Task: estimate the PBEsol result for trigonal AgAuBr₆ (P312).
Answer: B0 32 GPa

Q: What does HSE06 give for orthorhombic InPt₂Y₂ (Immm)?
A: The B0 is 112 GPa.

Q: What does PET-OMat-S (machine-learned potential) give for tetragonal PdLaSiN (P4/nmm)?
A: The B0 is 128 GPa.

Task: estimate the HSE06 result for hexagonal Ge₃C (P6₃mc).
Answer: B0 102 GPa

Q: What does LDA give for cubic PdMoHf₂ (Fm3̄m)?
A: The B0 is 190 GPa.

Q: What does PBEsol give for orthorhombic ordered Ta₀.₂₅Nb₀.₇₅Mo (Pmmm)?
A: The B0 is 237 GPa.

Q: What does HSE06 give for TiPdNiAl (F-43m)?
A: The B0 is 174 GPa.

Task: estimate the PET-OMAD-S (machine-learned potential) result for monoclinic Ga₂Ti₆BC (C2/m).
Answer: B0 134 GPa

Q: What does HISS give for KRuF6 (R-3)?
A: The B0 is 7 GPa.

Q: What does SG4 give for Sr2ThAg2S5 (C2/m)?
A: The B0 is 53 GPa.

Q: What does PBEsol give for trigonal Mg₃Cd₃S₅Te (P3m1)?
A: The B0 is 54 GPa.

Task: estimate the PBEsol result for orthorhombic AuNa₄Br₃ (Cmmm).
Answer: B0 21 GPa

Q: What does SevenNet-l3i5 (machine-learned potential) give for hexagonal InCuSc (P6₃/mmc)?
A: The B0 is 82 GPa.

Q: What does PET-MAD-S 1.6 (machine-learned potential) give for MgZn4Se5 (I-4m2)?
A: The B0 is 58 GPa.

Task: estimate the PBEsol result for tetragonal Tl₂MgSiS₄ (I4̄2m).
Answer: B0 35 GPa

Task: estimate the MACE-MPA-0 (machine-learned potential) result for tetragonal Al₄AgNi (P4/mmm).
Answer: B0 94 GPa

Q: What does HSE06 give for cubic SnHf₃H (Pm3̄m)?
A: The B0 is 126 GPa.

Q: What does MACE-MPA-0 (machine-learned potential) give for monoclinic ordered HgSe₀.₇₅Te₀.₂₅ (Cm)?
A: The B0 is 38 GPa.

Q: What does LDA give for orthorhombic Sn₃PbSe₂S₂ (Cmmm)?
A: The B0 is 64 GPa.

Q: What does PBEsol give for rhombohedral AgBa₂P (R3m)?
A: The B0 is 24 GPa.

Task: estimate the MACE-MPA-0 (machine-learned potential) result for orthorhombic PdNi₂Nb₃Ti₆ (Cmmm).
Answer: B0 137 GPa

Q: What does PBEsol give for WMoPt2 (P4/mmm)?
A: The B0 is 313 GPa.

Q: What does PET-OMAD-S (machine-learned potential) give for cubic Fe₃Mn (Pm3̄m)?
A: The B0 is 289 GPa.

Q: What does PBEsol give for orthorhombic V₂Hf₂N₃ (Imm2)?
A: The B0 is 246 GPa.